First-principles data

* BAs in F-43m, interstitial Be at the As core of the 30° Shockley partial, Burgers vector 1/6⟨112⟩, line along ⟨110⟩, glide plane (111), core structure: glide set, with its core atoms paired along the line, one defect per 13.5 Å of line: r²SCAN shortest interatomic distance to Be at the core in charge state 0 2.00 Å, Löwdin atomic charge of Be at the dislocation core (defect charge state 0) 1.49 e, core-centre distance of the minimum-energy site, charge 0 1.7 Å, Voronoi excess volume, before segregation, of its most favourable core site at charge 0 3.6 %